We ran DFT (LDA) on ZnSbN [Cm] (remark: doubtful: the average over energy may be far from the value at the Fermi level itself, and can even change the other way) and found that its DOS within ~0.4 eV of E_F is 0.194 states/eV per atom.
When the point defect Zr_Ti× (site 1 of 2) in titanium zirconium carbide Ti4Zr2C5 [R-3m] (33-atom simulation cell) is calculated with hybrid DFT (HSE06), the DOS within ~0.4 eV of E_F is 0.372 states/eV per atom.
We ran BEEF-vdW on Fe5Co7 [P3m1] and found that its DOS within ~0.4 eV of E_F is 1.185 states/eV per atom, its spin polarisation of the electronic states near the Fermi level is -60.55 % and its highest spin magnetic moment among all atomic sites is 2.528 Bohr magnetons.
We ran r2SCAN+SOC on the point defect V_Ga× (site 3 of 4) in Y-Zr-Ga compound YZr2Ga9 [P4/mmm] (24-atom simulation cell) and found that its DOS within ~0.4 eV of E_F is 0.337 states/eV per atom.